PrSCl (space group P4/nmm, tetragonal); TASK; maximum local spin moment 1.875 μ_B
In8N2AsP3Sb2 (space group C2, monoclinic); r2SCAN; R at 589 nm 37.89 %; RI at 589 nm 3.450; imaginary refractive index (589 nm) 1.555; RI at 193 nm 1.401; imaginary refractive index (193 nm) 2.507
C20H12I2N4O4 (space group Cc, monoclinic); rVV10; bulk elastic modulus 11 GPa
MgCd2HgS4 (space group P3m1); HSE06; theoretical lowest direct band-gap energy E_dir 1.840 eV; shear modulus (VRH average) 18.80 GPa; Young's modulus (Voigt–Reuss–Hill average) 51.02 GPa; C11 86.16 GPa; C12 50.07 GPa; C13 41.95 GPa
NiCo2Mo3Si3 (space group P3m1, trigonal), +2% uniaxial strain along [1-100], other dimensions held; HSE06; average DOS within approximately ±0.2 eV of the Fermi level 0.413 states/eV per atom; elastic strain energy 4.241 meV atom⁻¹; uniaxial tensile stress (negative in compression) 4.818 GPa
AlIrMnNb (space group F-43m, cubic); MACE-MPA-0 (machine-learned potential); bulk elastic modulus 181 GPa
LiTaRuSi (space group F-43m); LDA; E_form -0.52 eV/atom
CuSiBiS (space group R3m); LDA; E_form -0.09 eV/atom
PrRbSe2 (space group R-3m, rhombohedral), at 0.5 GPa; PBEsol+U+SOC; magnetic moment per atom 0.48 μ_B/atom
ZnHg5S2Te4 (space group P3m1, trigonal); PBEsol; E_form -0.18 eV/atom
BaRh3Cu2 (space group P6/mmm); TM; theoretical Eg 0.00 eV
Hf5Ir (space group C2/m); HISS; average DOS within approximately ±0.2 eV of the Fermi level 0.639 states/eV per atom
Mg4ZnSeTe4 (space group Cm), +0.75% biaxial strain in the (001) plane; r2SCAN (remark: doubtful); directional harmonic mean hole mass ⟨1/mh*⟩⁻¹ 0.447 m0
MnCu2Cl4 (space group I-4, tetragonal); PBEsol (remark: without LO-TO splitting); highest Γ-point phonon frequency 301 cm^-1
AuCoTi4 (space group P4/mmm, tetragonal); r2SCAN; average DOS within approximately ±0.2 eV of the Fermi level 0.550 states/eV per atom; spin polarisation of the electronic states near the Fermi level 7.39 %; maximum local spin moment 1.182 μ_B
Sn2VSe6 (space group C2/m, monoclinic), +3% uniaxial strain along [010], other dimensions held; PBEsol+DMFT; theoretical Eg 0.00 eV
ilmenite CdSnO3 (space group R-3), +2% uniaxial strain along [11-20]; PET-OMAD-S+D3(BJ) (machine-learned potential); elastic strain energy 2.634 meV atom⁻¹; uniaxial tensile stress (negative in compression) 3.361 GPa
Au2AlBO4 (space group I-4); vdW-DF2; mean atomic volume 12.2 Å3/atom
Pd2PtTe3Se3 (space group P3m1, trigonal); MACE-MPA-0 (machine-learned potential); mean atomic volume 23.3 Å3/atom
Sn2Si4GeC (space group Pm, monoclinic), at 1.5 GPa; PET-OMat-S (machine-learned potential); mean atomic volume 20.9 Å3/atom
Rb2Cs4SbP (space group P-6m2, hexagonal), on the lattice of Cs4K2SbP; PET-MAD-S 1.6 (machine-learned potential); bulk elastic modulus 13 GPa
Zn4Pt5Mn (space group P4/mmm, tetragonal); PBEsol; bulk elastic modulus 201 GPa
SnBa5S6 (space group C2/m, monoclinic), +3% biaxial strain in the (100) plane; HSE06; length of lattice vector a 7.563 angstrom; lattice constant b 13.81 angstrom; lattice parameter c 7.965 angstrom; mass per unit volume 4.254 g/cm3; ⟨dNN⟩ 3.137 angstrom; shortest bond length from Ba to its first coordination sphere 3.173 angstrom
Al3In2Sc2As7 (space group Cm, monoclinic); PET-OMat-S (machine-learned potential); bulk elastic modulus 70 GPa
Ni4Rh (space group I4/mmm, tetragonal), +1% biaxial strain in the (001) plane; rVV10 (remark: doubtful: the k-mesh, or the interpolation on it, may be too coarse); E_MAE (easy axis > 0) 0.069 meV atom⁻¹; magnetocrystalline anisotropy energy density (positive for an easy axis) 0.928 MJ/m³
NbZr3CN3 (space group P4/mmm, tetragonal); MACE-MPA-0 (machine-learned potential); softest optical mode frequency at q = 0 (negative if unstable) 121.6 cm^-1
zinc-blende HgSe, +1.5% shear strain between [001] and [110]; r2SCAN; elastic strain energy 0.414 meV atom⁻¹; shear stress τ 0.307 GPa
Hf2SnSe4Te2 (space group C2/m); r2SCAN+rVV10 (remark: doubtful: it includes the strain energy of another functional's geometry); E_form -0.96 eV/atom
Ga4Se3S (space group P63mc, hexagonal); SOGGA11-X; theoretical Eg 3.61 eV
Sn2PbSrO6 (space group I-42m, tetragonal), -1.5% biaxial strain in the (100) plane; PBEsol; strong-absorption onset (α = 10 μm⁻¹) 3.511 eV; R at 589 nm 18.18 %; RI at 589 nm 2.486; imaginary refractive index (589 nm) 0.001; RI at 193 nm 2.071; imaginary refractive index (193 nm) 1.399
Ga2AlN3 (space group P-3m1, trigonal); rev-vdW-DF2; conduction-band effective mass 0.21 m0
trirutile TiLi2F6, +1.6% biaxial strain in the (100) plane; HSE06; theoretical Eg 6.69 eV